Task: estimate the HSE06+D3(BJ)//r2SCAN+rVV10 result for a single Cu atom adsorbed on monolayer MoS₂ (remark: the same calculation in r2SCAN+rVV10 missed its lab check on metal adatoms).
Answer: atomic adsorption energy with respect to the isolated atom (negative means binding) -1.463 eV

Q: What does ωB97M-V/SMD//B3LYP-D4 give for aqueous H₂O₂/H₃O⁺ oxidation of the Si-Ge bond in the SiGe model cluster Si(GeH₃)(OH)₂-GeH₃ (nonconcerted oxidation, 3 additional explicit H₂O, 1 M preformed etchant complex) (remark: this method missed its lab check; the change with temperature is unreliable; ωB97M-V's barriers for Ge and SiGe are far above those from measured etch rates)?
A: The Δ‡G at 80 °C (greatest increase from the reactants or any preceding local minimum) is 90.9 kJ mol⁻¹ and the lg(k/s⁻¹) per bond from Eyring theory at 80 °C and c(preassociated etchant) = 1 mol/L is -0.6.